Simulation summary

cubic InAs (indium arsenide) [F-43m, #216], under (111)[-1-12] shear, all other stress components relaxed; r2SCAN (remark: this method missed its lab check); ideal shear strength (first peak of the true stress) 6.96 GPa; ratio of the ideal strength to the shear modulus 0.307
alpha-aluminum oxide, F-on-O substitution (F<sub>O</sub>), net spin moment: 1 μB for charge 0, 0 μB for charge -1; r2SCAN (remark: one charge is never the lowest (negative U); it has rearranged away from the named sites; one vibration describes it poorly; such barriers missed their lab check, and real ones can be far lower); classical capture barrier from the configuration-coordinate curves (hole capture at charge -1) 2.44 eV
monoclinic hafnia, Y-N pair (Y<sub>Hf</sub>–N<sub>O</sub>), charge-state-specific ground-state geometry; DD-r²SCAN (remark: not checked against measurements); relaxation volume (charge +3, Fermi level at the valence band top) 13.6 Å³; relaxation volume (charge +3, Fermi level at the conduction band bottom) 17.4 Å³
zinc blende AlN with Sr on 8.33% of the cation sites and Ge on 8.33% of the cation sites, stress-free, one quasi-random Al40Sr4Ge4N48 cell; r²SCAN+rVV10; mean Bader charge of Al 2.49 e; mean Bader charge of Ge 2.00 e; mean Bader charge of Sr 1.40 e; mean Bader charge of N -2.35 e
bare NiAl(110), ordered monolayer of the sulfonic acid C6H6O3S (R-SO3H → RSO3* + ½ H2, R = phenyl), 3.46 molecules per nm², 2 per cell; r²SCAN+rVV10 on rev-vdW-DF2 geometries (remark: this kind of calculation missed its lab check; such changes were mostly too negative); change in work function on coating -1.38 eV
first activated complex formed as H<sub>3</sub>PO<sub>4</sub> splits the aluminum–nitrogen bond of Al(OH)F(H<sub>2</sub>O)-NHAl(OH)<sub>2</sub>(H<sub>2</sub>O) (a cluster mimicking AlN) in aqueous solution, 3 further explicit waters, etchant at 1 mol/L, a path on which the metal first binds the new group; at this point: Al-O forms; B3LYP-D4/C-PCM; Al-N distance (bond to the leaving group) 1.908 Å; magnitude of the imaginary frequency 80 cm-1; Al-O distance (forming bond) 2.554 Å; angle between the forming bond and the bond to the leaving group 81 degrees
TiN(111) with a complete NH monolayer at the would-be N positions, Cl atom (in ClH2Si; bonded to Si; accepting 2 H bonds from N) of the adsorbed product of the step N-H* + SiH2Cl2 → N-SiH2Cl* + HCl, coverage 1.08 × 10¹⁴ cm⁻²; RPBE ΔSCF on r²SCAN+rVV10 geometries (remark: not checked against measurements; an idealized termination; the product may have lower forms; the hole is probably overscreened in this small cell); core-level Cl 2p3/2 binding-energy shift (relative to Cl bonded to Si in gaseous SiH2Cl2, after adding the adsorbate-free surface's work function) -3.72 eV
amorphous mixed oxide of indium, gallium and zinc in the atomic proportions 1:2:1, O atom (bonded to 3 Ga; 3.12 Å from the defect) at an O vacancy with one H 2.4 Å away (charge -1; as H on metal; the missing O was bonded to 3 Ga; the metals nearest to the vacant site are Ga at 1.4 Å, Zn at 2.0 Å, Ga at 2.3 Å, Zn at 3.0 Å and Ga at 3.2 Å); HSE06 on r²SCAN geometries (remark: such values missed their lab check; a learned potential made the glass; metals trap two of the electrons, and in HSE06 such forms are almost never as stable as charge +1); quadrupole coupling C_Q of ¹⁷O 5.56 MHz
initially adsorbate-free Cu(110) slab with S added at an areal density of 2.8 nm⁻², recoil ejection of S from the surface, topmost S, bonded to 5 Cu atoms of the slab, initial velocity along the outward normal, 0.72 nm² supercell, T = 0 K; PBEsol on r²SCAN geometries (remark: the same calculation in r2SCAN missed its lab check on differences between elements' cohesive energies); frozen-atom removal energy (to take neutral S far away with every atom frozen) 5.63 eV
SiHCl<sub>3</sub> adsorbed on OH/H<sub>2</sub>O-terminated GaN(0001), 3 OH and 1 H<sub>2</sub>O per 4 top Ga atoms, coverage 0.95 per nm², reacted: split into SiOH2Cl2 (with OH from the surface, unbound) and Cl (on Ga), 1 Si-Cl bond opened; rev-vdW-DF2//r²SCAN+rVV10 (remark: not checked against measurements; the slab has an unscreened polarization field; the surface is metastable, as it has a lower form; other products may be lower); reactive adsorption energy from the gas (negative if exothermic) -1.37 eV
CH<sub>3</sub>OH(ads) → CH<sub>3</sub>O(ads) + H(ads) on Ru(0001) at a CH<sub>2</sub>CHCHCH<sub>2</sub> precoverage of 2.0 nm⁻², supercell area of 1.02 nm²; optB88-vdW//rev-vdW-DF2 (remark: the same calculation in rev-vdW-DF2 missed its lab check on clean surfaces' barriers); activation barrier from the adsorbed reactant 0.58 eV; reverse activation barrier from the separately adsorbed products 1.23 eV
gaseous Se(SiMe3)F, name: fluoro(trimethylsilyl)selenium; binary-encounter-Bethe (BEB) theory on G0W0 levels//ωB97X-D3(BJ) (remark: not checked against measurements); total electron-impact ionization cross section at 70 eV 17.9 Å²; total electron-impact ionization cross section at 100 eV 17.3 Å²; total electron-impact ionization cross section at 200 eV 13.6 Å²; total electron-impact ionization cross section at 500 eV 7.93 Å²; total electron-impact ionization cross section at 1000 eV 4.79 Å²
reaction AlCpCl* → AlCl* + (Cp)* on Al/Cu-terminated θ-CuAl2(101); harmonic transition-state theory on rev-vdW-DF2 (remark: this method missed its lab check on barriers); log10 of the forward rate constant in s⁻¹ (200 °C) 8.8; log10 of the forward rate constant in s⁻¹ (300 °C) 9.4; log10 of the forward rate constant in s⁻¹ (400 °C) 9.9; log10 of the backward rate constant in s⁻¹ (300 °C, per site at unit coverages) 10.2
wurtzite AlN [P63mc], Sc on Al's site next to a vacancy of Al, net spin 2 μB at charge -1 and 1 μB at charge -2; r2SCAN (remark: such values missed their lab check); emission width at 0 K (electron capture at charge -1) 0.43 eV; emission width at 0 K (hole capture at charge -2) 0.45 eV
β-Si<sub>3</sub>N<sub>4</sub>(10-10) with NH<sub>2</sub> and NH coverages of 4.5 and 4.5 nm⁻², etch step (*N)2SiF2 + HF(g) → (*N)SiF3 + *NH (HF breaking the Si-N back bond; once the site has reacted with 1 HF), cell area 1.32 nm²; transition-state theory on RPBE//r²SCAN+rVV10 (remark: r2SCAN+rVV10 missed its lab check on barriers); log10 of the rate of crossing the barrier in s⁻¹ (from the gas at 1 Torr, per free site, 250 °C) -9.9; log10 of the rate of crossing the barrier in s⁻¹ (from the gas at 1 Torr, per free site, 600 °C) -5.0; log10 of the rate constant of crossing the barrier in s⁻¹ (from the adsorbed state, 25 °C) -18.2; log10 of the rate constant of crossing the barrier in s⁻¹ (from the adsorbed state, 250 °C) -5.2; log10 of the rate constant of crossing the barrier in s⁻¹ (from the adsorbed state, 600 °C) 1.7
SnSSe on ZrS<sub>2</sub> with the S plane at the interface (S-Sn-Se upward), midway between AbC AbC and AbC BcA stacking, stacking order: bottom → top, anions: uppercase, in-plane lattices: strained to match; rev-vdW-DF2 (remark: not checked against measurements); electrostatic potential step (vacuum above minus below) 300.3 mV
amorphous ternary oxide containing indium and zinc in a mole ratio of 1 to 5, Zn atom (bonded to 4 O; 3.15 Å from the defect) at interstitial H (charge -1; as H on metal; nearest metals Zn at 1.6 Å, In at 1.9 Å, Zn at 2.2 Å, Zn at 3.1 Å and In at 3.2 Å); LAK on r²SCAN geometries (remark: such values missed their lab check; a learned potential made the glass; usually not the lowest form at this charge; includes a lasting rearrangement of the glass); quadrupole coupling C_Q of ⁶⁷Zn -11.9 MHz
gas-phase oxidative addition CuCp + CH3CH2I → Cu(C2H5)CpI; PW6B95-D3(BJ)//ωB97X-D3(BJ) (remark: the same calculation in ωB97M-V missed its lab check on transition metals' reaction enthalpies; a species has a lower, rearranged form); reaction enthalpy at 298 K -95.6 kJ/mol
the aqueous cleavage of the Si-O bond of SiF3-OSn(OH)3 (a cluster model of a silicate of Sn) by H3PO4, 3 further explicit waters, etchant at 1 mol/L, associative path; LC-ωPBE-D3(BJ)/SMD//B3LYP-D4 (remark: this method missed its lab check; includes the metal's uptake of water; the metal may hold too few waters; forms with a further bridge, which can be much lower, were left out); Gibbs energy of the reactant complex relative to the separated reactants (25 °C) -49.7 kJ/mol; Gibbs energy of the first transition state relative to the separated reactants (Si-O forms, 25 °C) -14.0 kJ/mol; Gibbs energy of the first intermediate relative to the separated reactants (adduct, 25 °C) -48.2 kJ/mol; Gibbs energy of the second transition state relative to the separated reactants (2 H transfers, 25 °C) -19.0 kJ/mol; Gibbs energy of the second intermediate relative to the separated reactants (adduct, 25 °C) -30.4 kJ/mol; Gibbs energy of the third transition state relative to the separated reactants (Si-O forms, 25 °C) -19.5 kJ/mol
bare Rh(111), Cl atom (bonded to In, and to Rh of the surface; one of 3 alike) of intact adsorbed InCl3, coverage 1.01 per nm²; r²SCAN on r²SCAN+rVV10 geometries (remark: at best metastable, as a reacted form is lower); Bader charge of Cl (ground state) -0.52 e; Bader charge of Cl (with the core hole, counting its charge) -0.02 e; adsorbate's gain of Bader electrons with the core hole (which overstates the charge transfer) 0.71
GaAs(110) with coadsorbed OH and H, one on each first-layer Ga and As atom, respectively, Cl atom (in Cl5Si2; bonded to Si; one of 5 alike) of the adsorbed product of the step O-H* + Si2Cl6 → O-Si(SiCl3)Cl2* + HCl (SiCl3 = trichlorosilyl), coverage 0.74 × 10¹⁴ cm⁻²; PBEsol ΔSCF on r²SCAN+rVV10 geometries (remark: its lab check passed, but had no case like this; the surface is metastable, as it has a lower form; the product may have lower forms); core-level Cl 2p3/2 binding energy (from the vacuum level of the adsorbate-free surface, calibrated to one measured line) 205.21 eV
O interstitial in an amorphous In-Zn mixed oxide (In:Zn = 2:1 by moles of metal), mean over 5 sites with 2 In + 2 Zn around the defect's anion, Fermi level at the conduction band minimum, against ½O2; HSE06 (remark: a learned potential made the glass; not checked against measurements, and a related check on crystals missed); formation energy (charge -2) -0.42 eV
bixbyite In2O3 [Ia-3], Cd on In's site, charge 0, spin 1/2, on the In site with 6 O at a mean 2.19 Å, about C2 symmetry, nucleus: In with 6 O at 2.14 to 2.23 Å, 4.33 Å from the atom with the most spin, mean of 2 alike; PBEsol on HSE06 geometries (remark: the isotropic part lacks core polarization); isotropic ¹¹⁵In hyperfine coupling a -29.1 MHz; axial ¹¹⁵In hyperfine coupling b (A∥ = a + 2b) -0.47 MHz
amorphous mixed oxide of indium, gallium and zinc in the atomic proportions 3:2:1, O atom (bonded to 2 In, 1 Ga and 1 Zn; 3.58 Å from the defect) at an O vacancy (charge +2; the missing O was bonded to 1 In, 2 Ga and 1 Zn; nearest metals Zn at 2.4 Å, Ga at 2.5 Å, In at 2.8 Å, Ga at 2.9 Å and Ga at 3.5 Å); r2SCAN (remark: not checked against measurements; a learned potential made the glass; without the cell's charged background, about 0.2 eV higher per unit of positive charge; with the core hole its sign may differ); initial-state O 1s binding-energy shift (relative to its element's mean in the defect-free film) 0.38 eV; initial-state O 1s binding-energy shift (relative to the same atom without the defect) 0.15 eV